DFT results

Compound  Space group  Case  Functional  Remark  Result
sodium hexachloroplumbate  P3̄m1  -  optB86b-vdW  doubtful: it relaxed to a cell whose proportions differ from the given one's by over 8%  hole mass (harmonic mean over directions) 1.563 m_e
Pd5Ag3  Cmmm  +1.6% uniaxial strain along [010], other dimensions held  WC  -  density of states within about 0.2 eV of the Fermi level 0.848 states/eV per atom
CaNi4SiP2  P4/mmm  -  AM05  -  energy of formation -0.75 eV per atom
Ni₂CuAl₃  Cmmm  -  GAM  -  density of states within about 0.2 eV of the Fermi level 0.286 states/eV per atom
Sc₂Ir₃Ga  R3̄m  -  r²SCAN  -  volume 16.4 Å³ per atom
TiVBr6  P-31m  -  HSE06+D3(BJ)  -  volume 27.0 Å³ per atom
Sr₂MgAlIn₂  Cm  -  r²SCAN  -  density of states within about 0.2 eV of the Fermi level 0.381 states/eV per atom
Zn₆STe₅  C222  -  r2SCANh  -  calculated smallest direct gap 2.234 eV
Zr4GeSi  I422  -4.5% biaxial strain in the (100) plane, other dimensions held  MACE-MPA-0 (machine-learned potential)  without LO-TO splitting  top optical phonon 300 cm⁻¹
ScCuS₂  P4̄2₁m  -  r2SCAN+D3(BJ)  -  lowest optical phonon at the zone centre (negative if imaginary) 84.50 cm⁻¹
Ti₃Si₄C₇  R3m  -  r²SCAN  doubtful  mean electron mass 0.80 electron masses
Mg₂ZnO₃  P3̄m1  -  PET-OMat-S+D3(BJ) (machine-learned potential)  -  volume 9.5 Å³ per atom
Mg₄As₂O  I4/mmm  -  LDA  -  mean electron mass 0.27 electron masses
Y3SbS2  Immm  -  HSE06  -  density of states within about 0.2 eV of the Fermi level 0.349 states/eV per atom
BaMg₂N₂  P3̄m1  at 6 GPa  LDA  -  calculated band gap 0.86 eV
TiTaGe₂As₂  P4mm  -  r²SCAN  -  lattice constant a 3.561 Å; lattice constant c 7.914 Å; density 8.670 g/cm³; mean distance to the nearest neighbour 2.638 Å; mean distance from Ta to its 9 nearest neighbours 2.742 Å